Simulation summary

[DFT (r2SCAN)] glassy InGaZnO4, O atom (bonded to 1 In, 2 Ga and 1 Zn; 3.18 Å from the defect) at an O vacancy holding one H (charge -1; as H on metal; the missing O was bonded to 1 In and 3 Ga; nearest metals Ga at 2.0 Å, Ga at 2.2 Å, Ga at 2.5 Å, In at 2.5 Å and In at 2.9 Å) (remark: not checked against measurements; a learned potential made the glass; metals trap two of the electrons, and in HSE06 such forms are almost never as stable as charge +1; without the cell's charged background, about 0.2 eV higher per unit of positive charge; with the core hole its sign may differ): initial-state O 1s core-level binding energy shift relative to the O average in the defect-free film = 0.84 eV, initial-state oxygen 1s core-electron binding energy minus that of the same atom without the defect = 0.36 eV